Calculated properties

DFT-r2SCAN predicts that SrBa₂O₃ in P3̄m1 (remark: without LO-TO splitting) has a top zone-centre optical mode of 414 1/cm.
AM05 predicts that ZnPd₂Zr in I4/mmm has a N(E) within ~0.2 eV of EF of 0.696 states/eV per atom and an average vF of 1.756 10⁵ m/s.
DFT-HSE06 gives Al₄InSb₅ in Imm2 ((001) plane strained biaxially by +3%) a calculated VBM–CBM gap of 1.33 eV.
DFT-r2SCAN predicts that AlZr₂ in P6₃/mmc (lattice parameters set to Ti₂Al values) (remark: without LO-TO splitting) has a top zone-centre optical mode of 407 1/cm.
DFT-r2SCAN gives OsRb₂O₂F₄ in C2/m (+0.75% [010]/[100] shear strain) a mean nearest-neighbour distance of 2.114 angstrom, a shortest Rb nearest-neighbour distance of 2.942 angstrom and a longest Rb bond length in the first coordination shell of 3.273 angstrom.
rev-vdW-DF2 gives Mo6GeSi in Pm-3 a N(E) within ~0.2 eV of EF of 0.512 states/eV per atom.
DFT-PBEsol gives K₂TeBr₄I₂ in I4/m an effective mass of electrons of 0.54 m_0.
optB88-vdW predicts that YSeI in Pmmn (ε_biax = -3% in the (001) plane, all other strains zero) has a frequency of the lowest Γ-point optical mode (negative values denote imaginary frequencies) of 40.07 1/cm.
optB88-vdW gives NiHf₅ in P4/mmm (remark: doubtful: it includes the strain energy of another functional's geometry) an E_form of -0.13 eV per atom.
DFT-HSE06 predicts that BiCuS₂ in I4̄2d has a mass density of 5.655 g/cm3, a mean nearest-neighbour distance of 2.448 angstrom, a lattice parameter along the a axis of 5.793 angstrom, a c lattice constant of 11.78 angstrom and a mean Bi-site bond distance (CN = 4) of 2.709 angstrom. When BiCuS2 (emplectite, Pnma) is measured, the density is 6.38 g/cm³ (298 K, specific gravity).
DFT-HSE06 predicts that Pd₂Ta in Immm (remark: without LO-TO splitting) has a top zone-centre optical mode of 210 1/cm.
DFT-PBEsol gives PdNi2Sn4 in R-3m (at 8 GPa) a frequency of the lowest Γ-point optical mode (negative values denote imaginary frequencies) of 92.26 1/cm.
PBEsol0 predicts that In3As2Sb in P3m1 (remark: doubtful: the run may have ended in a false, metastable or unconverged electronic or spin state) has a calculated smallest valence-to-conduction band gap at the same k-point of 0.420 eV.
MS1 gives Nb2V3Fe in R-3m (-1.5% biaxial strain in the (0001) plane) a N(E) within ~0.2 eV of EF of 0.852 states/eV per atom, an energy relative to the unstrained structure of 5.055 meV per atom and an average in-plane stress (tensile positive) of -3.799 GPa.
DFT-HSE06 predicts that CaMgGe3 in Pmn21 (remark: doubtful: it includes the strain energy of another functional's geometry) has an E_form of -0.20 eV per atom.
DFT-HSE06 gives Ru₂MoSi in P4/mmm a calculated VBM–CBM gap of 0.00 eV.